{"compound": "tetragonal lithium tetrahydroborate (LiBH4)", "space_group": "P-42_1m, #113", "method": "r2SCAN meta-GGA", "density [g/cm³]": 0.70, "cohesive energy [eV/atom]": 3.21, "experimental value": "LiBH4 (orthorhombic, Pnma): density = 0.66 g/cm³"}
{"compound": "monoclinic Na4CuNi2MnF12", "space_group": "Cc, #9", "method": "r2SCAN meta-GGA", "density [g/cm³]": 3.87, "energy above competing phases [meV/atom]": 30, "cohesive energy [eV/atom]": 4.15}
{"compound": "Mg2In5Sb7", "space_group": "Imm2", "method": "r²SCAN+rVV10", "density [g/cm³]": 5.10, "energy above competing phases [meV/atom]": 101, "cohesive energy [eV/atom]": 2.75, "states at Fermi level [per eV per atom]": 0.40}
{"compound": "CaZn2CoTe4", "space_group": "Pmn21", "method": "r2SCAN meta-GGA", "density [g/cm³]": 4.85, "energy above competing phases [meV/atom]": 159, "cohesive energy [eV/atom]": 2.99}
{"compound": "monoclinic Fe4S3", "space_group": "P2_1/m, #11", "method": "r²SCAN+rVV10", "density [g/cm³]": 4.62, "energy above competing phases [meV/atom]": 104, "cohesive energy [eV/atom]": 4.48}
{"compound": "hexagonal Ho3Mn6Fe7B2", "space_group": "P6/mmm, #191", "method": "r2SCAN meta-GGA", "density [g/cm³]": 7.86, "energy above competing phases [meV/atom]": 107, "states at Fermi level [per eV per atom]": 0.72}
{"compound": "orthorhombic ThMn2Ni3", "space_group": "Cmmm, #65", "method": "r2SCAN meta-GGA", "density [g/cm³]": 9.41, "energy above competing phases [meV/atom]": 25, "cohesive energy [eV/atom]": 4.69, "states at Fermi level [per eV per atom]": 0.55}
{"compound": "trigonal Hf2PNSe", "space_group": "P-3m1, #164", "method": "r²SCAN+rVV10", "density [g/cm³]": 8.45, "energy above competing phases [meV/atom]": 155, "cohesive energy [eV/atom]": 6.38, "states at Fermi level [per eV per atom]": 0.09}
{"compound": "orthorhombic Mn5CP2", "space_group": "Pnma, #62", "system": "spin-paired calculation", "method": "r²SCAN+rVV10", "density [g/cm³]": 7.11, "cohesive energy [eV/atom]": 4.06, "states at Fermi level [per eV per atom]": 1.026}
{"compound": "cubic Ni2AlSi", "space_group": "Fm-3m, #225", "method": "GGA-PBEsol", "density [g/cm³]": 6.41, "energy above competing phases [meV/atom]": 43, "states at Fermi level [per eV per atom]": 0.29}
{"compound": "hexagonal Zr3TiB8", "space_group": "P6/mmm, #191", "method": "r2SCAN meta-GGA", "density [g/cm³]": 5.74, "energy above competing phases [meV/atom]": 14, "cohesive energy [eV/atom]": 7.00, "states at Fermi level [per eV per atom]": 0.11}
{"compound": "NiPd2Zn", "space_group": "P4/mmm", "method": "r2SCAN meta-GGA", "density [g/cm³]": 10.42, "energy above competing phases [meV/atom]": 83, "cohesive energy [eV/atom]": 3.86, "states at Fermi level [per eV per atom]": 0.51}
{"compound": "Mg2InC", "space_group": "P63/mmc", "method": "r2SCAN meta-GGA", "density [g/cm³]": 3.90, "energy above competing phases [meV/atom]": 427, "cohesive energy [eV/atom]": 3.03, "states at Fermi level [per eV per atom]": 0.45}
{"compound": "rhombohedral V3Sn2", "space_group": "R-3m, #166", "method": "r2SCAN meta-GGA", "density [g/cm³]": 6.98, "cohesive energy [eV/atom]": 4.18, "states at Fermi level [per eV per atom]": 0.581}
{"compound": "rhombohedral FeRhO3", "space_group": "R3m, #160", "method": "r²SCAN+U", "density [g/cm³]": 6.40, "energy above competing phases [meV/atom]": 29}
{"compound": "monoclinic Ni6Ir", "space_group": "C2/c, #15", "method": "r2SCAN meta-GGA", "density [g/cm³]": 11.56, "energy above competing phases [meV/atom]": 0, "cohesive energy [eV/atom]": 5.01, "states at Fermi level [per eV per atom]": 0.99}